Simulation summary

According to DFT-PBEsol, Ta2Nb2C5 (Cm) (-1.2% (001) biaxial strain) has a calculated bandgap energy of 0.00 eV. According to LAK, GeSe2 (I-42d) (+0.8% (001) biaxial strain) has a mh* (harmonic average over directions) of 0.549 m_0, an E(ε) − E(0) of 0.136 meV atom⁻¹ and an average in-plane normal stress (+ tensile, − compressive) of 0.152 GPa.